Calculated properties

1. a-InGaO (In:Ga = 1:5), Ga atom (with a share of the trapped electrons; neighbours O at 1.92, 1.93, 2.00 and 2.15 Å; nearest metal Ga at 2.44 Å; 1.85 Å from the defect) at an O vacancy (charge 0; the missing O was bonded to 3 Ga; nearest metals Ga at 1.5 Å, Ga at 1.8 Å, Ga at 2.1 Å, Ga at 3.2 Å and Ga at 3.5 Å): HSE06 on r2SCAN geometries (remark: such values missed their lab check; a learned potential made the glass; the sign means little, as η is near 1) quadrupole coupling C_Q of ⁷¹Ga -26.8 MHz, field-gradient asymmetry η 0.89
2. P segregant at the Ta-terminated Cu(111)/WC-type TaN(0001) coincidence interface, 1 solute per 0.66 nm², 4:3 surface unit cell match, twist angle 30°, TaN strain -0.6% and -0.6%: DFT-PBEsol (remark: not checked against measurements; an idealized interface, with no sites tried inside the TaN) segregation energy from a substitutional site in bulk Cu (negative if bound) (most stable site) -0.75 eV
3. Pt (No. 225), S adatom on the (111) surface, unreconstructed vicinal (557), A-type steps, 13.6 Å terraces, one S per 8.3 Å of step, S in an fcc site at the step, bound to 1 edge and 2 terrace Pt atoms: DFT-PBEsol (remark: not checked against measurements) energy relative to its best terrace site -0.03 eV
4. gaseous Hf(NMe2)(OH)3: PBE0-D3(BJ) dipole moment 0.67 D, HOMO energy -6.14 eV, calculated HOMO-LUMO gap 5.70 eV, zero-point energy 310.1 kJ/mol, standard entropy at 298 K 473 J/(mol K), harmonic wavenumber of the strongest infrared band 4025 cm-1
5. Nb5Sr2O9 (No. 123), r²SCAN geometry: HSE06 + Boltzmann transport with a constant mean free path (remark: the same calculation in r2SCAN missed its lab check; so anisotropic that a polycrystal's value can lie far from the mean) apparent carrier density from the size of the mean Hall coefficient at 295 K 1.71 ×10²² cm⁻³, Hall mobility at 295 K per nm of mean free path 1.14 cm²/(V s)
6. zircon-type HfSiO4, B_{Si}, charge 0, spin 1/2, about Cs symmetry, nucleus: B with 4 O at 1.45 to 1.63 Å, part of the defect, 1.63 Å from the atom with the most spin: DFT-HSE06 (remark: in a test radical the isotropic part was over 25% off the all-electron value) isotropic ¹¹B hyperfine coupling a -13.4 MHz, axial ¹¹B hyperfine coupling b (A∥ = a + 2b) 2.85 MHz
7. amorphous In-Ga-Zn oxide (In:Ga:Zn = 1:1:2), O atom (of those within 4 Å) whose 1s level changes most at an O vacancy (charge +2): HSE06 ΔSCF on r2SCAN geometries (remark: not checked against measurements; a learned potential made the glass; without the cell's charged background, about 0.2 eV higher per unit of positive charge; some sites aren't minima in HSE06; most sites include a lasting rearrangement of the glass) core-level O 1s binding-energy shift (relative to its element's mean in the defect-free film, mean over 19 sites) 0.28 eV, core-level O 1s binding-energy shift (relative to its element's mean in the defect-free film, lowest of 19 sites) -0.96 eV, core-level O 1s binding-energy shift (relative to its element's mean in the defect-free film, highest of 19 sites) 1.14 eV, core-level O 1s binding-energy shift (relative to its element's mean in the defect-free film, mean over the 3 sites where it's bonded to 1 Ga and 3 Zn) 0.91 eV, core-level O 1s binding-energy shift (relative to its element's mean in the defect-free film, mean over the 5 sites where it's bonded to 1 In, 1 Ga and 2 Zn) 0.32 eV
8. gas-phase dissociative ionization e⁻ + GaMeBr2 → GaMeBr⁺ + Br + 2 e⁻: B2GP-PLYP-D3(BJ)//ωB97X-D3(BJ) (remark: not checked against measurements) thermochemical threshold energy at 0 K 10.60 eV
9. zinc-blende GaAs (F-43m), Sb on As's site, neutral, 1e20 defects/cm³, 300 K, relaxation-time approximation: HSE06 (partly with r2SCAN force constants) + T-matrix and Boltzmann transport (remark: the same calculation in r2SCAN missed its lab check) phonon frequency (below which 50% of the heat is carried) 1.7 THz, phonon mean free path (below which 50% of the heat is carried) 210 nm
10. amorphous HfO2 with 6.7 F per nm², reaction HfI3* + F* + HI(g) → HfI4* + HF(g) at a top Hf atom (originally bonded to 5 F and 1 O), 1.19 nm² cell: ωB97M-V//r2SCAN+rVV10 (remark: not checked against measurements; a state may be metastable; one patch of a glass that a learned potential made; the surface is metastable, as it has a lower form) reaction energy of the ligand's uptake 0.18 eV
11. dissociative electron attachment to gas-phase CH2FBr yielding CHFBr⁻ + H: PBE0-D3(BJ)//ωB97X-D3(BJ) (remark: not checked against measurements) thermochemical threshold energy at 0 K 2.87 eV
12. samarium-doped HfO2, monoclinic P21/c polymorph, 6.25% cation-site substitution, 1.56% of O sites vacant as compensation, fully relaxed, single Hf30Sm2O63 SQS: r2SCAN+rVV10 (remark: not checked against measurements) mean optical permittivity 4.52
13. amorphous Al2O3 with 7.2 OH/nm², bis(cyclopentadienyl)dihydridomolybdenum adsorbed on a full inhibitor layer of acetylacetone (enol) (bound by Hacac + OH* → C5H7O2* + H2O; 3.6 per nm²), less one molecule per cell,, 1.11 nm² supercell, gas pressure 10 Pa: transition-state theory on rev-vdW-DF2//r2SCAN+rVV10 (remark: not checked against measurements; one patch of a glass that a learned potential made; the slab has a lower form; with estimated vibrations) log10 of the equilibrium fractional coverage by the intact molecule, ignoring reactions (250 °C) -8.3
14. gaseous WHCl4, name: tetrachlorohydridotungsten: binary-encounter-Bethe (BEB) theory on Hartree-Fock orbitals with an ωB97M-V threshold (remark: not checked against measurements; Hartree-Fock's electronic state may differ from DFT's) peak total electron-impact ionization cross section 16.3 Å², electron energy at the peak of the ionization cross section 73 eV
15. monoclinic ZrO2 (P21/c), interstitial W, in the lowest form on its migration path: DFT-PBEsol (remark: a rival form or path lies close; not checked against measurements) relaxation volume (charge +2, Fermi level at the valence band top) 14.0 Å³, relaxation volume (charge +2, Fermi level at the conduction band bottom) 15.9 Å³
16. rutile MgF2 (P42/mnm), C on F's site, with the pure elements as reservoirs: rev-vdW-DF2 with HSE06 band edges (remark: not checked against measurements) formation energy with Fermi level in mid gap 11.47 eV, most stable charge with Fermi level in mid gap 0.00 e
17. NH3 on the mixed silicon/titanium-terminated Ti5Si3 (0001) surface: rev-vdW-DF2 (remark: this method missed its lab check; the program warned about an electronic state) adsorption energy (negative if bound) -1.27 eV
18. surface reaction Si3H8(a) → SiH3SiH2(a) + SiH3(a) on Si-terminated MnP-structured RhSi(011) (axes b < a < c): harmonic transition-state theory on RPBE//rev-vdW-DF2 (remark: it probably has a faster way to split; only an estimate, as no saddle converged) log10 of the reaction probability per collision from the gas (300 °C) -13.4
19. Si2N2O, O recoil, sinoite structure, c < b < a, PKA bonded to 2 Si, 200-atom supercell, 0 K, recoil along [0.34 -0.12 -1], 70° from the direction to a bonded neighbor, impact parameter 0.9 Å with the N atom 3.4 Å ahead, single trajectory, PKA energy 10.9 eV: PBEsol on r2SCAN geometries (remark: not checked against measurements) energy stored in the relaxed damage 6.45 eV
20. amorphous In-Ga-Zn-O (In:Ga:Zn = 1:3:2), Zn atom (bonded to 5 O; 3.80 Å from the defect) at interstitial H (charge -1; as H on metal; nearest metals Zn at 1.7 Å, Zn at 2.1 Å, Ga at 2.5 Å, In at 3.2 Å and Zn at 3.4 Å): DFT-r2SCAN (remark: such values missed their lab check; a learned potential made the glass; usually not the lowest form at this charge) quadrupole coupling C_Q of ⁶⁷Zn -21.2 MHz, field-gradient asymmetry η 0.44
21. C-type Sc2O3, Na_{i} migration, path: the lowest for long-range travel, charge +1: DFT-r2SCAN (remark: not checked against measurements) migration barrier 1.57 eV, migration volume (positive if pressure raises the barrier) 5.2 Å³, slope of the migration barrier with tensile biaxial strain in the (001) plane (minimum over orientations) -117 meV/%, slope of the migration barrier with tensile biaxial strain in the (001) plane (maximum over orientations) -17 meV/%, slope of the migration barrier with tensile strain under uniaxial stress along [110] (minimum over orientations) -100 meV/%, slope of the migration barrier with tensile strain under uniaxial stress along [110] (maximum over orientations) 29 meV/%
22. TS of the protolysis MoF6(g) + HCOOH(g) → Mo(HCOO)F5(g) + HF(g), on the singlet potential energy surface: ωB97X-V H-F distance (forming bond) 0.96 Å, H-F Mayer bond order (forming bond) 0.88
23. amorphous In-Ga-Zn oxide (In:Ga:Zn = 2:1:1), Ga atom (bonded to 4 O; 3.70 Å from the defect) at interstitial H (charge -1; as H on metal; nearest metals Ga at 1.9 Å, In at 2.0 Å, Zn at 2.5 Å, In at 3.0 Å and In at 3.1 Å): HSE06 on r2SCAN geometries (remark: such values missed their lab check; a learned potential made the glass; usually not the lowest form at this charge) quadrupole coupling C_Q of ⁷¹Ga 16.1 MHz
24. RuCp2 adsorbed on hydroxylated bixbyite Y2O3(111), with 3.1 bridging OH per nm², adsorbed without dissociation, 0.52/nm²: r2SCAN+rVV10 net Bader charge on the adsorbate -0.05 e, vacuum level shift on adsorption -0.21 eV
25. gas-phase reaction Ga(dmap)3 + H2O → Ga(OH)(dmap)2 + Hdmap, dmap: 1-dimethylamino-2-propoxo: PBE0-D3(BJ) magnitude of the transition state's imaginary frequency 735 cm-1, O-H distance in the transition state (breaking bond) 1.152 Å, Ga-O distance in the transition state (breaking bond) 2.180 Å, O-H distance in the transition state (forming bond) 1.249 Å, Ga-O distance in the transition state (forming bond) 2.038 Å
26. otherwise H-terminated Si(001)-(2×1), reaction SbH3(g) → SbH2* + H* (dissociative adsorption; SbH2 goes to the Ge atom and H to the Si atom) at the two atoms of one dimer (bare Si and bare Ge), 2.36 nm² surface cell: r2SCAN+rVV10 length of the new Sb-Ge bond in the product 2.64 Å, length of the new H-Si bond in the product 1.49 Å
27. bare Ru(0001), reaction HfCl4 → HfCl3* + Cl* at a full inhibitor layer of benzotriazole (bound by benzotriazole → C6H5N3*; 1.9 per nm²), less one molecule per cell,, 1.57 nm² cell, gas at 10 Pa: transition-state theory on r2SCAN+rVV10 (remark: not checked against measurements; with estimated vibrations) Arrhenius activation energy of the reaction from the adsorbed state (250 °C) 0.12 eV, log10 of the prefactor of the reaction from the adsorbed state in s⁻¹ (250 °C) 13.1, log10 of the rate constant of the reaction from the adsorbed state in s⁻¹ (250 °C) 12.0, log10 of the reverse rate constant in s⁻¹ (250 °C) 12.2, log10 of the forward rate per site in s⁻¹, ignoring the reverse reaction (250 °C) 4.1
28. amorphous SiO2 with 4.1 OH/nm², reaction O-H* + HfCl4 → O-HfCl3* + HCl (first ligand exchange), 1.45 nm² surface cell: r2SCAN+rVV10 (remark: one patch of a glass that a learned potential made; the reference surface relaxed to a lower form) H-Cl distance at the transition state (a bond that the reaction forms) 1.44 Å, Hf-O distance at the transition state (a bond that the reaction forms) 2.30 Å, O-H distance at the transition state (a bond that the reaction breaks) 1.39 Å, Hf-Cl distance at the transition state (a bond that the reaction breaks) 2.69 Å, lower bound on the transition state's imaginary frequency 393 cm-1
29. bixbyite In2O3 (No. 206), Fe_{In}, In sublattice position coordinated by 6 O atoms, mean separation 2.18 Å, total spin magnetization 3 μB (charge state +2), 4 μB (charge state +1), metastable state of the +1 defect: HISS (remark: a lower electronic state was found; from an extrapolated curve; such barriers missed their lab check, and real ones can be far lower) classical capture barrier from the configuration-coordinate curves (electron capture at charge +2) 1.02 eV
30. t-ZrO2:Gd (P42/nmc) with 12.5% Gd on the cation sublattice and 3.12% charge-compensating V_O on the O sublattice, film constrained in plane to the (001) net of the polar phase, biaxially strained by -2%, own lowest-energy orientation, alloy modeled by one Zr28Gd4O62 SQS: r2SCAN+rVV10 mean Born effective charge of Gd 4.07 e, mean Born effective charge of Zr 5.40 e, mean Born effective charge of O -2.70 e
31. AlH2(Me-amd) adsorbed on the Ir(111) surface, Me-amd: N,N'-dimethylacetamidinate: detailed balance with unit sticking on optB88-vdW//rev-vdW-DF2 (remark: the same calculation in rev-vdW-DF2 missed its lab check on binding energies; a bond is so stretched that an adsorbate may be little more than its pieces) log10 of the desorption rate constant in s⁻¹ (200 °C) -24.6, log10 of the desorption rate constant in s⁻¹ (300 °C) -17.3, log10 of the desorption rate constant in s⁻¹ (400 °C) -12.2
32. scandium and tantalum co-doped tetragonal-phase HfO2 (P42/nmc), at 12.5% and 12.5% of cation sites, respectively, fully relaxed, single Hf24Sc4Ta4O64 SQS: HSE06 on r2SCAN+rVV10 geometries (remark: not checked against measurements; the tetragonal cell is distorted, and is tetragonal only on average) calculated band gap (counting any defect levels) 5.44 eV